{"formula": "monoclinic YIn2AlN4", "sg": "Pm, no. 6", "xc": "RS-DDH", "calculated bandgap energy [eV]": 1.79}
{"formula": "monoclinic Bi2S2Se", "sg": "C2/m, no. 12", "xc": "HISS+SOC", "calculated bandgap energy [eV]": 0.76}
{"formula": "tetragonal TiPdAu", "sg": "I4mm, no. 107", "case": "-1% isotropic strain within the (110) plane", "xc": "HSEsol", "calculated bandgap energy [eV]": 0.00}
{"formula": "rhombohedral LuBiO3", "sg": "R-3, no. 148", "case": "P = 2 GPa", "xc": "r2SCANh", "calculated bandgap energy [eV]": 3.62}